Simulation summary

Calculations on the step acac → CH<sub>3</sub>C(O)CHC(CH<sub>2</sub>)O + H with all species adsorbed on ruthenium (10-15) (acac: acetylacetonate) with RPBE//rev-vdW-DF2 (remark: not checked against measurements) yield a surface reaction energy ΔE, each adsorbate in its own cell of 0.14 eV. Calculations on CH<sub>3</sub>C(CH)OH* → CH<sub>3</sub>C(CH)O* + H* on Mo(110) with RPBE//rev-vdW-DF2 (remark: not checked against measurements) yield a surface reaction energy ΔE, each adsorbate in its own cell of -0.94 eV. With r2SCAN+rVV10//rev-vdW-DF2, we obtain for dissociation of adsorbed CH<sub>3</sub>CH<sub>2</sub>CH into CH<sub>3</sub>CH<sub>2</sub>C* and H* on Si-terminated C54 TiSi<sub>2</sub>(111) (remark: not checked against measurements) a surface reaction energy ΔE, each adsorbate in its own cell of 0.09 eV. Calculations on detachment of acac from BH<sub>2</sub> in BH<sub>2</sub>OC(CH<sub>3</sub>)(CHC(CH<sub>3</sub>)(O))* on Rh(111), with both fragments remaining adsorbed (acac: acetylacetonate) with r2SCAN+rVV10//rev-vdW-DF2 (remark: not checked against measurements; the slab's lower magnetic state isn't used) yield a surface reaction energy ΔE, each adsorbate in its own cell of 0.08 eV. With HSE06-D3(BJ)//r2SCAN+rVV10, we obtain for the reaction O-H* + O-Si(nPr)(OMe)2* → (O)2Si(nPr)(OMe)* + MeOH (later ligand exchange; following O-H* + Si(nPr)(OMe)3 → O-Si(nPr)(OMe)2* + MeOH; the grafted Si is bonded to one O of the surface) on OH-covered a-SiO<sub>2</sub> with 4.1 OH nm⁻² (periodic surface cell, 1.45 nm²) (remark: not checked against measurements; one patch of a glass that a learned potential made) a reaction energy to the separated products of 0.75 eV, a ΔE<sub>r</sub> to the adsorbed product state, prior to desorption of 0.40 eV and a desorption energy of the gaseous product of 0.35 eV. With RPBE//rev-vdW-DF2, we obtain for the reaction Ir(C2H4)2(Cp)* + O* → Ir(cyclo[CCHCHCHCH])(C2H4)2* + OH* on Ir(211) (remark: this method puts whole depositions too far uphill) a surface reaction energy ΔE, each adsorbate in its own cell of -1.84 eV. With HSE06-D3(BJ)//r2SCAN+rVV10, we obtain for the reaction MoOF3* + H2 → MoHOF2* + HF on non-crystalline Si<sub>3</sub>N<sub>4</sub> with 4.3 NH<sub>2</sub> and 4.3 NH groups per square nanometre and MoOF<sub>3</sub> grafted onto N by reaction of MoOF<sub>4</sub> with a surface N-H group (HF released) (simulation cell cross-section 1.16 nm²) (remark: not checked against measurements; its edge-sharing tetrahedra may be unusually reactive; one patch of a glass that a learned potential made; the slab has a lower form) a reaction energy before product desorption, relative to the separated reactants of 0.51 eV, an overall reaction energy, separated reactants to separated products of 0.96 eV and a desorption energy of the gaseous by-product of 0.45 eV.